Simulation summary

AuPS2 [No. 6] / PET-OMat-S+D3(BJ) (machine-learned potential) / cell volume per atom 21.3 A^3/atom
Cu4CoSi2S7 [C2] / DFT-PBEsol (remark: not the ground state) / cell volume per atom 17.0 A^3/atom
CaY4Rh5 [P4/mmm] / DFT-r2SCAN / cell volume per atom 19.9 A^3/atom
Cd2S3Se2Zn3 [No. 44] / PET-OMAD-S+D3(BJ) (machine-learned potential) / cell volume per atom 21.9 A^3/atom
MgP4Si2Zn [No. 82] / PET-OMat-S (machine-learned potential) / cell volume per atom 20.3 A^3/atom
Ag2Se3Si [No. 8] / DFT-r2SCAN / cell volume per atom 24.7 A^3/atom
MoTa [No. 129] / EAM (force field) / cell volume per atom 16.7 A^3/atom
Ir4Mg [No. 87] / r²SCAN+rVV10 / cell volume per atom 14.3 A^3/atom
Ba2O6SnTi [No. 123] / DFT-PBEsol / cell volume per atom 13.3 A^3/atom
CdPd2 [No. 2] / r²SCAN+D3(BJ) / cell volume per atom 15.9 A^3/atom
SrCaZr2O6 [Pmn21] / DFT-r2SCAN / cell volume per atom 13.5 A^3/atom
La4Ag3Cu [P4/mmm] / DFT-PBEsol / cell volume per atom 25.5 A^3/atom
AuInO2 [R-3m] / DFT-PBEsol / cell volume per atom 14.6 A^3/atom
Co7Cu3 [No. 38] / EAM (force field) / cell volume per atom 11.3 A^3/atom
Ta2V6Pd [Immm] / DFT-r2SCAN / cell volume per atom 14.4 A^3/atom
Al6La2PtSi4 [No. 166] / DFT-r2SCAN / cell volume per atom 20.7 A^3/atom